With r2SCAN+rVV10, we obtain for orthorhombic Cs$_2$V$_2$Br$_5$Cl (No. 38) (remark: not the ground state) a volume of 30.6 Å³/atom.
With evGW@r2SCAN, we obtain for Sr2ZnTe2F2 (P-4m2) a calculated smallest direct gap of 3.650 eV.
Calculations on VRu2Zn (P4/mmm) (-1.5% uniaxial strain along [110]) with r2SCAN yield a density of states within about 0.2 eV of the Fermi level of 0.630 states/eV per atom, a mean Fermi velocity of 3.772 10⁵ m/s, an energy relative to the unstrained cell of 2.785 meV/atom and a uniaxial stress, positive in tension of -4.445 GPa.
With optB86b-vdW, we obtain for Mg4Sc4ZnCu (Cmmm) (remark: doubtful: it includes the strain energy of another functional's geometry) an energy of mixing from Mg2Sc2Cu and Mg2Sc2Zn in the I4/mmm structure of 8.362 meV/atom.
With HSE06, we obtain for cubic Cd$_3$SnSe$_4$ (No. 221) a calculated band gap of 0.00 eV.
With AM05, we obtain for tetragonal ScAlN$_2$ (No. 115) a volume of 12.3 Å³/atom.
With r2SCAN+rVV10+SOC, we obtain for monoclinic Ni$_4$TeS$_3$ (No. 6) (uniaxial strain ε = +1.5% along [100]) a density of states within about 0.2 eV of the Fermi level of 0.706 states/eV per atom.
Calculations on cubic Na$_3$TaS$_4$ (No. 215) with PET-MAD-S 1.6 (machine-learned potential) yield a shear modulus (Hill average) of 6.91 GPa, a Young's modulus (Hill average) of 16.98 GPa, an elastic constant C11 of 38.43 GPa, an elastic constant C12 of -3.61 GPa, an elastic constant C44 of 2.53 GPa and a Poisson's ratio (Hill average) of 0.228.